Computed values

r2SCAN predicts that WMoSn (space group I4/mmm) has an interband imaginary permittivity ε″ at 0.5 eV of 11, an interband imaginary permittivity ε″ at 0.75 eV of 8.8, an interband imaginary permittivity ε″ at 1 eV of 15, an interband imaginary permittivity ε″ at 1.25 eV of 15, an interband imaginary permittivity ε″ at 1.5 eV of 27 and an interband imaginary permittivity ε″ at 2 eV of 36.

r2SCAN predicts that W3P (space group I-42m) has an interband imaginary permittivity ε″ at 0.5 eV of 118, an interband imaginary permittivity ε″ at 0.75 eV of 69, an interband imaginary permittivity ε″ at 1 eV of 48, an interband imaginary permittivity ε″ at 1.25 eV of 45, an interband imaginary permittivity ε″ at 1.5 eV of 44 and an interband imaginary permittivity ε″ at 2 eV of 31.

r2SCAN gives Cu12GaAl3 (space group P4/mmm) an interband imaginary permittivity ε″ at 0.5 eV of 30, an interband imaginary permittivity ε″ at 0.75 eV of 6.4, an interband imaginary permittivity ε″ at 1 eV of 2.6, an interband imaginary permittivity ε″ at 1.25 eV of 1.6, an interband imaginary permittivity ε″ at 1.5 eV of 1.3 and an interband imaginary permittivity ε″ at 2 eV of 3.8.

r2SCAN gives Y8PtGa2 (space group C2/m) an interband imaginary permittivity ε″ at 0.5 eV of 63, an interband imaginary permittivity ε″ at 0.75 eV of 41, an interband imaginary permittivity ε″ at 1 eV of 33, an interband imaginary permittivity ε″ at 1.25 eV of 28, an interband imaginary permittivity ε″ at 1.5 eV of 25 and an interband imaginary permittivity ε″ at 2 eV of 18.

r2SCAN gives Y5As4P (space group I4/m) an interband imaginary permittivity ε″ at 3 eV of 9.4 and an interband imaginary permittivity ε″ at 5 eV of 9.2.

r2SCAN+rVV10 gives SrLa4As5 (space group Immm) an interband imaginary permittivity ε″ at 0.5 eV of 16, an interband imaginary permittivity ε″ at 0.75 eV of 5.4, an interband imaginary permittivity ε″ at 1 eV of 6.0, an interband imaginary permittivity ε″ at 1.25 eV of 7.2, an interband imaginary permittivity ε″ at 1.5 eV of 7.5 and an interband imaginary permittivity ε″ at 2 eV of 5.8.

r2SCAN predicts that LaAgHg (space group P-6m2) has an interband imaginary permittivity ε″ at 0.5 eV of 71, an interband imaginary permittivity ε″ at 0.75 eV of 58, an interband imaginary permittivity ε″ at 1 eV of 41, an interband imaginary permittivity ε″ at 1.25 eV of 28, an interband imaginary permittivity ε″ at 1.5 eV of 26 and an interband imaginary permittivity ε″ at 2 eV of 11.

r2SCAN predicts that Hf4CuN2 (space group Cmcm) has an interband imaginary permittivity ε″ at 0.5 eV of 28, an interband imaginary permittivity ε″ at 0.75 eV of 30, an interband imaginary permittivity ε″ at 1 eV of 27, an interband imaginary permittivity ε″ at 1.25 eV of 23, an interband imaginary permittivity ε″ at 1.5 eV of 21 and an interband imaginary permittivity ε″ at 2 eV of 15.

r2SCAN predicts that Y2MgAg (space group Fm-3m) has an interband imaginary permittivity ε″ at 3 eV of 10 and an interband imaginary permittivity ε″ at 5 eV of 5.0.

r2SCAN+rVV10 predicts that CrCl2F4 (space group C2/m) has an interband imaginary permittivity ε″ at 3 eV of 1.6 and an interband imaginary permittivity ε″ at 5 eV of 0.68.

r2SCAN predicts that Co2RhSi2 (space group P4/mbm) has an interband imaginary permittivity ε″ at 0.5 eV of 50, an interband imaginary permittivity ε″ at 0.75 eV of 34, an interband imaginary permittivity ε″ at 1 eV of 32, an interband imaginary permittivity ε″ at 1.25 eV of 21, an interband imaginary permittivity ε″ at 1.5 eV of 15 and an interband imaginary permittivity ε″ at 2 eV of 11.

r2SCAN gives LaRh2GaGe (space group I4mm) an interband imaginary permittivity ε″ at 0.5 eV of 26, an interband imaginary permittivity ε″ at 0.75 eV of 32, an interband imaginary permittivity ε″ at 1 eV of 33, an interband imaginary permittivity ε″ at 1.25 eV of 23, an interband imaginary permittivity ε″ at 1.5 eV of 17 and an interband imaginary permittivity ε″ at 2 eV of 14.

r2SCAN predicts that Au3Sn2 (space group P-3m1) has an interband imaginary permittivity ε″ at 0.5 eV of 52, an interband imaginary permittivity ε″ at 0.75 eV of 63, an interband imaginary permittivity ε″ at 1 eV of 41, an interband imaginary permittivity ε″ at 1.25 eV of 44, an interband imaginary permittivity ε″ at 1.5 eV of 38 and an interband imaginary permittivity ε″ at 2 eV of 25.

r2SCAN predicts that Sr2GaSi (space group P21/m) has an interband imaginary permittivity ε″ at 3 eV of 11 and an interband imaginary permittivity ε″ at 5 eV of 6.5.

r2SCAN gives Gd2RuAl3 (space group P6_3/mmc) an interband imaginary permittivity ε″ at 0.5 eV of 37, an interband imaginary permittivity ε″ at 0.75 eV of 32, an interband imaginary permittivity ε″ at 1 eV of 32, an interband imaginary permittivity ε″ at 1.25 eV of 33, an interband imaginary permittivity ε″ at 1.5 eV of 29 and an interband imaginary permittivity ε″ at 2 eV of 24.

r2SCAN gives BaSrMg2In2 (space group P-3m1) an interband imaginary permittivity ε″ at 3 eV of 12 and an interband imaginary permittivity ε″ at 5 eV of 3.0.

r2SCAN gives CoZn (space group Pmma) an interband imaginary permittivity ε″ at 0.5 eV of 64, an interband imaginary permittivity ε″ at 0.75 eV of 56, an interband imaginary permittivity ε″ at 1 eV of 50, an interband imaginary permittivity ε″ at 1.25 eV of 45, an interband imaginary permittivity ε″ at 1.5 eV of 33 and an interband imaginary permittivity ε″ at 2 eV of 20.

r2SCAN gives Sc2NiRh (space group Fm-3m) an interband imaginary permittivity ε″ at 3 eV of 8.4 and an interband imaginary permittivity ε″ at 5 eV of 10.

r2SCAN predicts that Ba2CmReO6 (space group Fm-3m) has an interband imaginary permittivity ε″ at 0.5 eV of 0.40, an interband imaginary permittivity ε″ at 0.75 eV of 0.09, an interband imaginary permittivity ε″ at 1 eV of 0.01, an interband imaginary permittivity ε″ at 1.25 eV of 0.00, an interband imaginary permittivity ε″ at 1.5 eV of 0.00 and an interband imaginary permittivity ε″ at 2 eV of 1.3.

r2SCAN gives Rh2Sn3 (space group P6_3/mmc) an interband imaginary permittivity ε″ at 0.5 eV of 36, an interband imaginary permittivity ε″ at 0.75 eV of 35, an interband imaginary permittivity ε″ at 1 eV of 37, an interband imaginary permittivity ε″ at 1.25 eV of 19, an interband imaginary permittivity ε″ at 1.5 eV of 14 and an interband imaginary permittivity ε″ at 2 eV of 14.

r2SCAN+rVV10 predicts that LaMg2Bi2 (space group Cmcm) has an interband imaginary permittivity ε″ at 3 eV of 20 and an interband imaginary permittivity ε″ at 5 eV of 5.6.

r2SCAN predicts that Y3Ir2PtIn2Sn (space group Amm2) has an interband imaginary permittivity ε″ at 3 eV of 14 and an interband imaginary permittivity ε″ at 5 eV of 7.8.

r2SCAN gives Cu2GeTeSe2 (space group Imm2) an interband imaginary permittivity ε″ at 0.5 eV of 4.9, an interband imaginary permittivity ε″ at 0.75 eV of 5.7, an interband imaginary permittivity ε″ at 1 eV of 6.9, an interband imaginary permittivity ε″ at 1.25 eV of 13, an interband imaginary permittivity ε″ at 1.5 eV of 12 and an interband imaginary permittivity ε″ at 2 eV of 6.1.

r2SCAN gives SrLa2MgCo (space group P4/mmm) an interband imaginary permittivity ε″ at 0.5 eV of 54, an interband imaginary permittivity ε″ at 0.75 eV of 40, an interband imaginary permittivity ε″ at 1 eV of 32, an interband imaginary permittivity ε″ at 1.25 eV of 27, an interband imaginary permittivity ε″ at 1.5 eV of 24 and an interband imaginary permittivity ε″ at 2 eV of 15.